| Compound | Symmetry | Method | Remark | Result |
|---|---|---|---|---|
| W3Ti2N5 | P-6m2 | GGA-PBEsol | - | phonon-limited resistivity at 300 K 47 μΩ cm |
| Be2Pb2SSe3 | P3m1 | TM | - | volume 24 Å³ per atom |
| Zn4OS3 | Pmn21 | GGA-PBEsol | - | volume 17 Å³ per atom |
| NbSi5C6 | P3m1 | PET-OMAD-S (machine-learned potential) | - | volume 11 Å³ per atom |
| VZnO3 | Cmcm | SOGGA | - | hole mass (harmonic mean over directions) 8.293 m_e; largest spin moment on one atom 0.994 μB |
| NbLu2LiO6 | R3 | GGA-PBEsol | without LO-TO splitting | highest zone-center phonon 710 cm⁻¹ |
| BeHgZn2Te4 | P-4m2 | SevenNet-l3i5 (machine-learned potential) | - | elastic constant C44 25.46 GPa; Poisson's ratio (Hill average) 0.311; longitudinal speed of sound in a polycrystal 3.359 km/s; transverse speed of sound in a polycrystal 1.758 km/s; elastic Debye temperature 189.2 K |
| ordered Sc0.6Al0.4N | R-3m | r2SCAN+rVV10 | - | volume 10 Å³ per atom |